Simulation summary

With PBEsol+D3(BJ), we obtain for C₁₂H₂₄N₂Te₂ (space group P1̄) (remark: doubtful: it includes the strain energy of another functional's geometry) a formation energy from the elements of -0.1 eV atom⁻¹.

Calculations on Os₂B₃ (space group P6₃/mmc) with DFT-r2SCAN yield a density of states N(E) averaged over approximately E_F ± 0.2 eV of 0.166 states/eV per atom, a shear modulus (VRH average) of 214.2 GPa, a polycrystalline Young's modulus (Hill) of 534.7 GPa, an elastic stiffness coefficient c11 of 554.9 GPa, an elastic stiffness coefficient c12 of 208.4 GPa and an elastic stiffness coefficient c33 of 913.1 GPa.

Calculations on FeV2TeS5 (space group Cm) with PBEsol+DMFT yield a maximum PM-phase persistent d-shell moment of 2.048 μB and a largest equal-time local magnetic moment of any d shell of 2.381 μB.

Calculations on Ir₂FeW (space group P4/mmm) with r2SCAN+SOC yield a calculated VBM–CBM gap of 0.0 eV.

With MACE-MPA-0+D3(BJ) (machine-learned potential), we obtain for C2H7N3O2 (space group P-1) (-2.4% biaxial strain in the (010) plane) an energy relative to the unstrained structure of 1.327 meV per atom and a mean in-plane stress σ_∥ (positive = tensile) of -1.057 GPa.

With SevenNet-l3i5 (machine-learned potential), we obtain for SnNb₂Ca₂Ge (space group Cmcm) ([010] axis strained uniaxially by -1%) an energy relative to the unstrained structure of 0.547 meV per atom and an axial stress under uniaxial loading (tensile positive) of -0.755 GPa.

With DFT-HSE06, we obtain for SrGe₅Te₆ (space group C2/m) a formation energy from the elements of -0.3 eV atom⁻¹.

Calculations on Al₃InSb₃As (space group P3m1) with DFT-PBEsol yield a bulk elastic modulus of 53 GPa.